formula & space group & functional & width of the hyperbolic range of photon energy [eV] & chroma C* & lightness L* & redness a* & yellowness b* & least plasma energy over polarisations [eV] \\
\hline
MgPdZn & Pnma, orthorhombic & r²SCAN & 0.00 & 8 & 87 & -1 & 8 & 4.72 \\
SrCaInN & Cmcm & r2SCAN+rVV10 & 0.97 & 2 & 69 & 0.00 & -2 & 0.63 \\
TiAl3-type TaPd$_3$ & - & r²SCAN & 0.00 & 3 & 78 & 2 & -2 & 4.05 \\
Li$_{11}$Cu$_7$Sb$_2$ & P$\bar{3}$m1, trigonal & r²SCAN & 0.25 & 13 & 73 & -2 & 13 & 1.37 \\
KPt$_2$Al$_2$ & I4/mmm, tetragonal & r2SCAN+rVV10 & 0.00 & 13 & 83 & 1 & 13 & 5.44 \\
Ti$_2$CdC MAX phase & - & r²SCAN & 0.00 & 5 & 71 & 4 & -3 & 2.00 \\
ScCrC$_2$ & P6$_3$/mmc, hexagonal & r²SCAN & 0.00 & 10 & 71 & 10 & 4 & 2.77 \\
HgGe$_3$Te$_4$ & Pm$\bar{3}$m, cubic & r2SCAN+rVV10 & 0.00 & 1 & 90 & 1 & 0.00 & 2.13 \\
Ba$_2$Rh$_2$I & P6$_3$/mmc, hexagonal & r²SCAN & 0.01 & 3 & 70 & 0.00 & 3 & 0.92 \\
CaScMg$_6$B$_4$ & P3m1, trigonal & r²SCAN & 0.00 & 3 & 90 & 2 & 2 & 3.01 \\
LuSeS2 & Cmcm & r²SCAN & 2.65 & 12 & 85 & -4 & 11 & 0.29 \\
Mg2ZnTe & Fm-3m & r2SCAN+rVV10 & 0.00 & 3 & 89 & 3 & 0.00 & 4.73 \\